## m-HfO2, v_O–Nb_Hf pair, charge -3, spin 1, on the O site with 3 Hf at a mean 2.08 Å, about C1 symmetry, nucleus: O with 3 Hf at 2.07 to 2.15 Å, 2.83 Å from the atom with the most spin
PBEsol on HSE06 geometries results
remark: the ground state is unsure
isotropic ¹⁷O hyperfine coupling a: -7.08 MHz
axial ¹⁷O hyperfine coupling b (A∥ = a + 2b): -1.19 MHz
quadrupole coupling eQVzz/h of ¹⁷O: 1.40 MHz
net spin on the atom (in its Voronoi cell): 0.028 electrons